## SnTiSe4 (Imma, No. 74)
GGA-PBE results
density of states within about 0.4 eV of the Fermi level: 0.391 states/eV per atom
shear modulus (Hill average): 16.72 GPa
Young's modulus (Hill average): 42.62 GPa
Poisson's ratio (Hill average): 0.275
longitudinal speed of sound in a polycrystal: 3.259 km/s
transverse speed of sound in a polycrystal: 1.817 km/s

## CoFe (P21/m)
GGA-PBEsol results
density of states within about 0.4 eV of the Fermi level: 0.955 states/eV per atom
spin polarisation near the Fermi level: -54.01 %
largest spin moment on one atom: 2.545 μB
experiment: CoFe (Pm-3m): ordered moment = 2.9 μB (for Fe, ordered alloy, neutron diffraction and magnetometer)